Calculated properties

Compound  Space group  Theory  Result
KGdHfO4  Pnma  r2SCAN meta-GGA  volume 14.5 Å³ per atom
VMoO2  Pc  r2SCAN+U  energy of formation -1.73 eV per atom
Ta21O25  Cmmm  r2SCAN meta-GGA  density 11.00 g/cm³; energy above competing phases 91 meV/atom; cohesive energy 7.46 eV/atom; states at Fermi level 0.19 per eV per atom
Ba3Ir2O9  P-3m1  r2SCAN meta-GGA  net moment 0.00 μB per atom
InAlO3  P6_3/mmc  HSE06 with spin-orbit coupling where it matters, at 300 K  density-of-states mass of the electrons in HSE06 0.30 mₑ
Ta2WAu (0 0 1) surface  Cmme  r2SCAN meta-GGA  adsorption energy of whole H2O in r2SCAN -0.30 eV
Al5Si4C4N5  P3m1  DD-r2SCANH  theoretical band gap 1.56 eV
RaBa3O4  Pm-3m  DFT-LDA  volume 20.6 Å³ per atom